At the DFT-LDA level, Mn_Fe in B2 iron rhodium (25% Mn) shows a density of states N(E) averaged over approximately EF ± 0.4 eV of 1.124 states/eV per atom, a spin polarisation near the Fermi level of -29.77 %, a M_tot per cell of 16.7 Bohr magnetons and a maximum atom-resolved spin moment of 3.420 Bohr magnetons.
At the DFT-LDA level, a neutral O interstitial in CuAu-ordered Ga2PAs in P-4m2 (32-atom cell) shows a displacement d_max of the most displaced host atom of 0.490 Å.
According to DFT (PBEsol), the (10-11) face of alpha-bismuth (7.4 Å film) has a surface energy γ of 0.32 J/m². In the lab, Bi (phase not stated) shows a mean surface energy of 0.55 J/m² (523 K).
According to WC, NbMo in P2/m has a density of states N(E) averaged over approximately EF ± 0.2 eV of 0.611 states/eV per atom.
At the DFT (PBEsol) level, the (110) face of NiPdSi₂ in P4mm, tetragonal (4.6 Å film) (remark: doubtful: the k-mesh, or the interpolation on it, may be too coarse) shows a density of states N(E) averaged over approximately EF ± 0.2 eV of 0.290 states/eV per atom.
At the rev-vdW-DF2 level, Reᵢ⁰ in ReMo₂TaS₈ in Pmm2, orthorhombic (24-atom cell, from the pure elements) shows a defect formation energy of 4.55 eV.
At the DFT-LDA level, ScSbSTe₂ in R3m, rhombohedral shows a volume per atom of 26.2 Å³ per atom.
At the PBE+D3 level, ordered Ba₀.₅Sr₀.₅Cd in Fm-3m, cubic shows a density of states N(E) averaged over approximately EF ± 0.4 eV of 0.774 states/eV per atom, a maximum zone-centre phonon frequency ω_max of the modelled cell of 95.69 1/cm and a SrCd–BaCd mixing energy (Pm-3m endmembers as reference) of 2.829 meV atom⁻¹.
At the PW91 level, Taᵢ⁰ in Ta₂YLaO₈ in P2, monoclinic (24-atom cell) shows a M_tot per cell of 1 Bohr magnetons and a maximum atom-resolved spin moment of 0.362 Bohr magnetons.
According to DFT (PBE), the (100) face of ordered W₀.₄Mo₀.₆ in C2/m, monoclinic (10.5 Å film) has a density of states N(E) averaged over approximately EF ± 0.2 eV of 0.828 states/eV per atom.
At the DFT (PBE) level, Pd₃RbKTe₄ in Fdd2, orthorhombic shows a volume per atom of 32.3 Å³ per atom.
According to DFT (PBEsol), Hᵢ⁰ in ordered AlP₀.₅As₀.₅ in P-4m2, tetragonal (32-atom cell, from the pure elements) has a defect formation energy of 1.81 eV.
According to optB86b-vdW, Ta2NbIr in Fm-3m (remark: doubtful: it includes the strain energy of another functional's geometry) has a formation enthalpy of -0.40 eV per atom.
According to HSE03, B substituting for C in CsCNS in Pnma (12.5% B) has a calculated largest spacing between adjacent energy levels near the Fermi level of 3.724 eV, a calculated ε(lowest unoccupied) − ε(highest occupied) of 1.392 eV, a M_tot per cell of 1 Bohr magnetons and a maximum atom-resolved spin moment of 0.446 Bohr magnetons.
According to HSE06@PBE, the (100) face of HInO₂ in Pmn2₁, orthorhombic (4.9 Å film) has an ionisation energy of 7.45 eV.
At the MACE-MPA-0 (machine-learned potential) level, the (001) face of Sn₄Ni₃ in C2/m, monoclinic (10.0 Å film) shows a surface energy γ of 0.84 J/m².
According to DFT-LDA, a sheet of 1T-HfS2 in P-3m1 (1 layer) has an E_vac − E_CBM of 5.40 eV.
At the PBE+D3(BJ) level, As substituting for S in orthorhombic SiS2 in Ibam (1 in 24) shows a calculated largest spacing between adjacent energy levels near the Fermi level of 1.415 eV and a calculated ε(lowest unoccupied) − ε(highest occupied) of 0.733 eV.
According to DFT (PBEsol), Oᵢ⁰ in ordered Sn₀.₂₅Ge₀.₂₅Si₀.₅O₂ in Cmm2, orthorhombic (24-atom cell, from the pure elements) has a defect formation energy of 2.64 eV.
At the DFT (PBE) level, scheelite-type barium tungstate in I4₁/a, tetragonal shows a volume per atom of 17.6 Å³ per atom.
According to DFT (PBEsol), ordered Ga₀.₅Al₀.₅P in R3m, rhombohedral has a lattice constant a of 3.857 Å and a cell parameter along the c axis of 18.90 Å.
At the DFT-LDA level, the (101) face of NiMg₂ in I4/mcm, tetragonal (9.9 Å film) shows a surface energy γ of 1.25 J/m².
According to rSCAN, the (010) surface of Pt2GeSi in P21/m (3.7 Å film) has a density of states N(E) averaged over approximately EF ± 0.2 eV of 0.559 states/eV per atom.
At the DFT (PBEsol) level, Cu substituting for Mg (4-fold site) in Mg2Hf3O8 in P63mc (1 in 4) shows a substitution energy E_sub of 5.40 eV.